## 4H-SiC (space group P63mc), Ga on C's site, 4H polytype, hexagonal (h) C site, charge -1
PBEsol (partly with r2SCAN force constants) + T-matrix results
remark: not checked against measurements; the defect's scattering is probably a little low; a weak resonance can come from the cell's size
resonance frequency for phonon scattering: 4.6 THz